Simulation summary

* pristine (-111) facet of m-HfO2, N atom (in C2H6N; bonded to 2 C, and to Hf of the surface) of the adsorbed product of the step Sn(NMe2)4 → Sn(NMe2)3* + NMe2*, adsorption density 0.76 nm⁻²: r2SCAN ΔSCF on r2SCAN+rVV10 geometries (remark: its lab check passed, but had no case like this; the product may have lower forms) N 1s binding energy (referenced to the vacuum level of the adsorbate-free surface, calibrated to one measured line) 402.13 eV
* low-cristobalite SiO2 (101) facet terminated by single silanols at 4.9/nm², N atom (in a molecule with no bond to the surface; bonded to 2 C and Ta; one of 5 alike) of intact adsorbed Ta(NMe2)5, adsorption density 0.61 nm⁻²: HSE06 ΔSCF on r2SCAN+rVV10 geometries (remark: its lab check passed, but had no case like this; at best metastable, as a reacted form is lower) N 1s binding energy (referenced to the vacuum level of the adsorbate-free surface, calibrated to one measured line) 402.92 eV
* clean β-Si3N4(0001) surface, surface N atom (bonded to 2 Si, and to Mg of the adsorbate; 0.3 Å below the adsorbate-free surface's top heavy atom; one of 2 alike) beside reacted MgCp2 (split into C5H5Mg (on N and Si) and C5H5 (on Si)), adsorption density 0.67 nm⁻²: PBEsol ΔSCF on r2SCAN+rVV10 geometries (remark: its lab check passed, but had no case like this; the surface is metastable, as it has a lower form; other products may be lower) N 1s binding energy (referenced to the vacuum level of the adsorbate-free surface, calibrated to one measured line) 401.75 eV, N 1s CLS relative to the substrate component -1.06 eV
* (111)-oriented TiN with one NH on every N site of the next growth layer, surface N atom (bonded to 3 Ti, and to Al of the adsorbate; 0.1 Å above the adsorbate-free surface's top heavy atom) beside intact adsorbed AlCl3, adsorption density 1.08 nm⁻²: PBEsol ΔSCF on r2SCAN+rVV10 geometries (remark: its lab check passed, but had no case like this; an idealized termination; a bond of the surface opens) EB(N 1s) (EF = 0, calibrated to one experimental line) 396.22 eV, N 1s CLS relative to the substrate component -1.22 eV